Calculated properties

- CsCaSbSe₄ (space group P2₁, no. 4): r2SCAN ΔEf -1.12 eV per atom
- MgV2F6 (space group P-31m): r2SCAN+U volumetric mass density 3.84 g/cm^3